At the DFT (PBE) level, AgGaSSe (space group P1, No. 1) (P1 ordered phase, 67% dissimilar pairs) shows a relative energy E_rel (reference: I212121 ordering) of -1.578 meV per atom.